Y₈PdS₃ (space group P6₃mc) was studied in r²SCAN+rVV10, where its main component Vzz of the EFG tensor at S equals -1.38 ×10²¹ V/m², its S quadrupolar asymmetry parameter ηQ equals 0.95, its unsigned quadrupole coupling constant (QCC) of S equals 2.31 MHz and its highest S NQR frequency equals 1.32 MHz. Rb₄Au₆S₅ (space group P6̄2c) was studied in r²SCAN+rVV10, where its main component Vzz of the EFG tensor at Au equals -51.1 ×10²¹ V/m², its Au quadrupolar asymmetry parameter ηQ equals 0.21, its unsigned quadrupole coupling constant (QCC) of Au equals 676 MHz and its highest Au NQR frequency equals 341 MHz. TiCoPt (space group Cmcm) was studied in r²SCAN, where its main component Vzz of the EFG tensor at Pt equals -13.8 ×10²¹ V/m² and its Pt quadrupolar asymmetry parameter ηQ equals 0.83. PdIrTe₆ (space group R3̄) was studied in r²SCAN+rVV10, where its main component Vzz of the EFG tensor at Ir equals -3.33 ×10²¹ V/m² and its Ir quadrupolar asymmetry parameter ηQ equals 0.00. Within r²SCAN, La₂Au₆Ga₃ (space group R3̄c) is found to have a main component Vzz of the EFG tensor at Au of 12.2 ×10²¹ V/m² and an Au quadrupolar asymmetry parameter ηQ of 0.88. Sc₂Pt₂In (space group Immm) was studied in r²SCAN, where its main component Vzz of the EFG tensor at Pt equals 28.6 ×10²¹ V/m² and its Pt quadrupolar asymmetry parameter ηQ equals 0.11. Within r²SCAN, V₂PtGa (space group P4/mmm) is found to have a main component Vzz of the EFG tensor at Pt of -33.6 ×10²¹ V/m² and a Pt quadrupolar asymmetry parameter ηQ of 0.00. Within r²SCAN, Y₃Mg₃PtCuAu (space group P6̄) is found to have a main component Vzz of the EFG tensor at Au of 19.4 ×10²¹ V/m², an Au quadrupolar asymmetry parameter ηQ of 0.00, an unsigned quadrupole coupling constant (QCC) of Au of 257 MHz and a highest Au NQR frequency of 128 MHz. La₈RuIrPt₂ (space group P2/m) was studied in r²SCAN, where its main component Vzz of the EFG tensor at Ir equals 22.1 ×10²¹ V/m² and its Ir quadrupolar asymmetry parameter ηQ equals 0.53. Sc2AuS (space group Cmcm) was studied in r²SCAN, where its main component Vzz of the EFG tensor at Au equals -30.7 ×10²¹ V/m², its Au quadrupolar asymmetry parameter ηQ equals 0.42, its unsigned quadrupole coupling constant (QCC) of Au equals 406 MHz and its highest Au NQR frequency equals 209 MHz. Within r²SCAN, IrGaB (space group Cmcm) is found to have a main component Vzz of the EFG tensor at Ir of -16.1 ×10²¹ V/m², an Ir quadrupolar asymmetry parameter ηQ of 0.36, an unsigned quadrupole coupling constant (QCC) of Ir of 318 MHz and a highest Ir NQR frequency of 162 MHz. Within r²SCAN+rVV10, Hg₃(BO₃)₂ (space group R3̄c) is found to have a main component Vzz of the EFG tensor at Hg of -58.1 ×10²¹ V/m², a Hg quadrupolar asymmetry parameter ηQ of 0.02, an unsigned quadrupole coupling constant (QCC) of Hg of 544 MHz, a highest Hg NQR frequency of 272 MHz and a main component Vzz of the EFG tensor at B of 2.56 ×10²¹ V/m². Within r²SCAN, wurtzite-stannite Cu₂HgGeS₄ is found to have a main component Vzz of the EFG tensor at Hg of 5.30 ×10²¹ V/m² and a Hg quadrupolar asymmetry parameter ηQ of 0.64. NiRh₆Pt (space group P4/mmm) was studied in r²SCAN, where its main component Vzz of the EFG tensor at Pt equals -1.09 ×10²¹ V/m² and its Pt quadrupolar asymmetry parameter ηQ equals 0.00. AuInSn (space group P-1) was studied in r²SCAN, where its main component Vzz of the EFG tensor at Au equals -6.18 ×10²¹ V/m², its Au quadrupolar asymmetry parameter ηQ equals 0.56, its unsigned quadrupole coupling constant (QCC) of Au equals 81.7 MHz and its highest Au NQR frequency equals 43.0 MHz. Within r²SCAN, RhPt₂Cu₅ (space group I4/mmm) is found to have a main component Vzz of the EFG tensor at Pt of -3.66 ×10²¹ V/m² and a Pt quadrupolar asymmetry parameter ηQ of 0.25. Within r²SCAN, FeSi-type PtGa is found to have a main component Vzz of the EFG tensor at Pt of 1.79 ×10²¹ V/m² and a Pt quadrupolar asymmetry parameter ηQ of 0.00. Within r²SCAN, NbIr₂Pt (space group P4/mmm) is found to have a main component Vzz of the EFG tensor at Ir of 5.19 ×10²¹ V/m² and an Ir quadrupolar asymmetry parameter ηQ of 0.64. MgPd₄Au (space group Cmmm) was studied in r²SCAN, where its main component Vzz of the EFG tensor at Au equals -13.0 ×10²¹ V/m² and its Au quadrupolar asymmetry parameter ηQ equals 0.20. Hf₂IrPd (space group Cmcm) was studied in r²SCAN, where its main component Vzz of the EFG tensor at Ir equals -21.3 ×10²¹ V/m², its Ir quadrupolar asymmetry parameter ηQ equals 0.18, its unsigned quadrupole coupling constant (QCC) of Ir equals 420 MHz and its highest Ir NQR frequency equals 211 MHz. Within r²SCAN, Pt₂ZnIn₂ (space group P3̄m1) is found to have a main component Vzz of the EFG tensor at Pt of -3.96 ×10²¹ V/m² and a Pt quadrupolar asymmetry parameter ηQ of 0.00. PtAg₂Zn₅ (space group I4/mmm) was studied in r²SCAN, where its main component Vzz of the EFG tensor at Pt equals -1.75 ×10²¹ V/m² and its Pt quadrupolar asymmetry parameter ηQ equals 0.00. Within r²SCAN, Mg2Ir5PtB2 (space group P4/mbm) is found to have a main component Vzz of the EFG tensor at Pt of 15.3 ×10²¹ V/m² and a Pt quadrupolar asymmetry parameter ηQ of 0.00. Within r²SCAN+rVV10, Cs₆AuI₂Br₃ (space group C2/m) is found to have a main component Vzz of the EFG tensor at Au of 1.16 ×10²¹ V/m², an Au quadrupolar asymmetry parameter ηQ of 0.98, an unsigned quadrupole coupling constant (QCC) of Au of 15.4 MHz and a highest Au NQR frequency of 8.84 MHz.